Calculated properties

KNi3In4 (R-3m) by r2SCAN+rVV10 => shear modulus 25 GPa, Young's modulus 63 GPa
Na2BaBi3ReO13 (P-3) by vdW-DF-cx => volume 15.7 Å³ per atom
Sb3NF6 (R3) by r2SCAN+rVV10 => magnetic moment 0.00 μB per atom
LiCuMgSnS4 (100) surface (I-4) by r²SCAN => surface energy 0.70 J/m²
antifluorite lithium telluride by HSE => computed band gap 3.18 eV
NaLiCa2Lu2Si2O8F4 (P21), (20-1) surface by r²SCAN => surface energy 1.04 J/m²
sodium disilicate (P2/c) by r²SCAN => shear modulus 26 GPa, Young's modulus 68 GPa; vs experiment: Na2Si2O5 (amorphous): shear modulus 22.9 GPa, Young's modulus 60.3 GPa
Zn3Al2Sb2Te3 (C2) by DD-r2SCANH with spin-orbit coupling => computed band gap 2.19 eV